Computed values

wurtzite ZnO [P63mc], Cu on Zn's site next to S on O's site, charge +2, spin 1/2, about C1 symmetry, nucleus: Cu with 2 O at 1.82 Å, 1 S at 2.18 Å and 2 Zn at 2.59 to 2.72 Å, part of the defect and with the most spin by r²SCAN on HSE06 geometries (remark: transition-metal guests' couplings missed their lab check; much of the isotropic part may be the PAW potential's error; the orbital term is left out, and may be large) => A_iso(⁶³Cu) -61.6 MHz